First-principles data

HSE12s run on monoclinic gold silver germanide Au₆Ag₅Ge (010) surface (space group C2/m), d_slab = 4.3 Å finished: density of states within about 0.2 eV of the Fermi level = 0.307 states/eV per atom
r2SCAN+D3(BJ)+SOC run on orthorhombic Au-Ag-In compound AuAg₄In (space group Cmmm) finished: density of states within about 0.2 eV of the Fermi level = 0.281 states/eV per atom
DFT (PBEsol) run on tetragonal Ta-Mo-Pt compound Ta₅Mo₄Pt (101) surface (space group P4/mmm), d_slab = 9.5 Å finished: density of states within about 0.2 eV of the Fermi level = 0.895 states/eV per atom
MS0 run on RuB2 (space group Pmmn), (110) surface, 9.7 Å film finished: density of states within about 0.2 eV of the Fermi level = 0.345 states/eV per atom
hybrid DFT (HSE06) run on monoclinic titanium tungsten oxide TiWO₃ (space group C2/m) finished: density of states within about 0.2 eV of the Fermi level = 0.347 states/eV per atom
optPBE-vdW run on CaZn2AlSi (space group Imm2) finished: density of states within about 0.2 eV of the Fermi level = 0.206 states/eV per atom
DFT (PBEsol) run on orthorhombic Sc-Pd-Ga compound Sc₂Pd₂Ga (100) surface (space group Immm), d_slab = 6.4 Å finished: density of states within about 0.2 eV of the Fermi level = 0.989 states/eV per atom
hybrid DFT (HSE06) run on Fe2Mo (space group P63/mmc), (10-10) surface, 4.0 Å film finished: density of states within about 0.2 eV of the Fermi level = 0.483 states/eV per atom, spin polarisation near the Fermi level = -27.65 %, largest spin moment on one atom = 3.373 μB
HISS run on Fe-Co compound Fe₃Co₄, thin (001)-oriented layer, ~10 Å thick ({100} of the parent cubic lattice), outermost Co replaced by Pd finished: density of states within about 0.2 eV of the Fermi level = 0.258 states/eV per atom, spin polarisation near the Fermi level = -24.21 %, largest spin moment on one atom = 3.553 μB
hybrid DFT (HSE06) run on L12 ZrAl3 (space group Pm-3m), (111) surface, 11.8 Å film finished: density of states within about 0.2 eV of the Fermi level = 0.230 states/eV per atom
SG4 run on orthorhombic V-Mo-Ru compound V₃Mo₂Ru (010) surface (space group Cmmm), d_slab = 12.8 Å finished: density of states within about 0.2 eV of the Fermi level = 0.794 states/eV per atom
DFT (PBEsol) run on orthorhombic niobium nickel germanide NbNiGe (100) surface (space group Pnma), d_slab = 12.5 Å finished: density of states within about 0.2 eV of the Fermi level = 0.858 states/eV per atom
MS0 run on ScPdSi (space group Pnma), (001) surface, 14.9 Å film finished: density of states within about 0.2 eV of the Fermi level = 0.653 states/eV per atom
r2SCAN+SOC run on hexagonal Sr-Pd-Ga compound SrPd₂Ga (101̄0) surface (space group P6₃/mmc), d_slab = 11.3 Å finished: density of states within about 0.2 eV of the Fermi level = 0.523 states/eV per atom
optB88-vdW run on Nb-Pd compound NbPd, thin (100)-oriented layer, thickness ≈ 9 Å, indices referred to the ordered cell, Ta substituted for the outermost Nb finished: density of states within about 0.2 eV of the Fermi level = 0.982 states/eV per atom
DFT (LDA) run on rhombohedral Ag-Cu compound Ag₆Cu (112̄0) surface (space group R3̄), d_slab = 7.5 Å (remark: doubtful) finished: density of states within about 0.2 eV of the Fermi level = 0.262 states/eV per atom
hybrid DFT (HSE06) run on tetragonal Au-Cu-Bi compound Au₅CuBi₄ (space group I4) finished: density of states within about 0.2 eV of the Fermi level = 0.386 states/eV per atom
DFT (r2SCAN) run on Sr-Rh-Ag compound Sr₄RhAg₂, thin (110)-oriented layer, around 13 Å in thickness, indices relative to the ordered structure's axes finished: density of states within about 0.2 eV of the Fermi level = 0.629 states/eV per atom
hybrid DFT (HSE06) run on ytterbium trialuminide (YbAl₃), thin (311)-oriented layer, ~8 Å thick, outermost Al replaced by Ga finished: density of states within about 0.2 eV of the Fermi level = 0.377 states/eV per atom
hybrid DFT (HSE06) run on HfNiGe (space group Pnma), (010) surface, 5.7 Å film finished: density of states within about 0.2 eV of the Fermi level = 0.337 states/eV per atom
hybrid DFT (HSE06) run on trigonal hafnium tungsten nitride HfWN (112̄0) surface (space group P3m1), d_slab = 4.7 Å finished: density of states within about 0.2 eV of the Fermi level = 0.272 states/eV per atom
DFT (PBEsol) run on DyHg (space group Pm-3m) finished: density of states within about 0.2 eV of the Fermi level = 4.903 states/eV per atom, mean Fermi velocity = 0.890 10⁵ m/s, spin polarisation near the Fermi level = -87.02 %, largest spin moment on one atom = 4.592 μB
BEEF-vdW run on monoclinic Rh-Pt-Pd compound RhPt₂Pd₈ (001) surface (space group C2/m), d_slab = 11.8 Å finished: density of states within about 0.2 eV of the Fermi level = 2.054 states/eV per atom
optB88-vdW run on tetragonal palladium copper arsenide Pd₇CuAs₂ (100) surface (space group I4/mmm), d_slab = 5.9 Å finished: density of states within about 0.2 eV of the Fermi level = 0.433 states/eV per atom